1. Ti3O (R-3c): HISS lowest zone-center optical phonon frequency (negative if imaginary) 170.6 1/cm
2. CsKSbF6 (P3m1): GGA-PBEsol lowest zone-center optical phonon frequency (negative if imaginary) 30.11 1/cm
3. SrLaCu2Sb2 (P-3m1): PET-MAD-S 1.6 (machine-learned potential) lowest zone-center optical phonon frequency (negative if imaginary) 74.03 1/cm
4. MgAg2SnS4 (P-42m), -2% biaxial strain in the (001) plane: r²SCAN lowest zone-center optical phonon frequency (negative if imaginary) 32.10 1/cm
5. In3AlP2As2 (Amm2), +1.5% uniaxial strain along [001], other dimensions held: GGA-PBEsol lowest zone-center optical phonon frequency (negative if imaginary) 44.28 1/cm
6. Co2Sn2Si (P-3m1): GGA-PBEsol lowest zone-center optical phonon frequency (negative if imaginary) 94.91 1/cm
7. Heusler TaCo2Al, -1.5% uniaxial strain along [110]: SevenNet-0 (machine-learned potential) lowest zone-center optical phonon frequency (negative if imaginary) 57.76 1/cm
8. Pt3TeS2Se3 (P3m1): rVV10 lowest zone-center optical phonon frequency (negative if imaginary) 26.05 1/cm